Calculated properties

Task: estimate the DFT-r2SCAN result for AlGa2NP2 (space group I-4m2) (-3% uniaxial strain along [001]).
Answer: avg. transverse strain ε_T 1.008 %

Q: What does DFT-r2SCAN give for AgCNS (space group R3m) (+1.5% uniaxial strain along [1-100])?
A: The avg. transverse strain ε_T is -0.624 %.

Q: What does DFT-r2SCAN give for CsF4TlZn (space group I4mm) (+3% uniaxial strain along [001])?
A: The avg. transverse strain ε_T is -0.550 %.

Q: What does DFT-r2SCAN give for tetrapalladium sulfide (Pd4S) (space group P-421c) (+1% uniaxial strain along [110])?
A: The avg. transverse strain ε_T is -0.376 %.

Q: What does DFT-r2SCAN give for Ag3AuSe2 (space group R32) (-1% uniaxial strain along [11-20])?
A: The avg. transverse strain ε_T is 0.408 %.

Task: estimate the DFT-r2SCAN result for BiCa2OSbSr2 (space group I4mm) (+2% uniaxial strain along [001]).
Answer: avg. transverse strain ε_T -0.348 %

Q: What does DFT-r2SCAN give for Sc3GaAlN5 (space group R3m) (-1.5% uniaxial strain along [0001])?
A: The avg. transverse strain ε_T is 0.392 %.

Task: estimate the r2SCAN+D3(BJ) result for beta-gallium(II) selenide (space group P63/mmc) (+1.5% uniaxial strain along [1-100]).
Answer: avg. transverse strain ε_T -0.336 %

Q: What does DFT-HSE06 give for ordered Mg0.8Zn0.2Se (space group R3m) (-1.5% uniaxial strain along [1-100])?
A: The avg. transverse strain ε_T is 0.490 %.

Task: estimate the DFT-HSE06 result for ordered ZnS0.8Te0.2 (space group P3m1) (-1% uniaxial strain along [1-100]).
Answer: avg. transverse strain ε_T 0.278 %

Task: estimate the r2SCAN+D3(BJ) result for Sb2Se2Te (space group R3m) (-3% uniaxial strain along [0001]).
Answer: avg. transverse strain ε_T 0.629 %

Q: What does DFT-r2SCAN give for AlAs2B (space group R3m) (-3% uniaxial strain along [1-100])?
A: The avg. transverse strain ε_T is 0.576 %.

Q: What does r2SCAN+rVV10 give for ScSnSbTe4 (space group R3m) (-1% uniaxial strain along [0001])?
A: The avg. transverse strain ε_T is 0.214 %.

Q: What does DFT-r2SCAN give for palladium ditelluride (PdTe2) (space group P-3m1) (-2% uniaxial strain along [11-20])?
A: The avg. transverse strain ε_T is 0.757 %.

Task: estimate the DFT-HSE06 result for nickel stannate (NiSnO3) (space group R-3) (-2.25% uniaxial strain along [11-20]).
Answer: avg. transverse strain ε_T 0.767 %

Task: estimate the DFT-r2SCAN result for CuHfSn (space group P63mc) (-1% uniaxial strain along [1-100]).
Answer: avg. transverse strain ε_T 0.305 %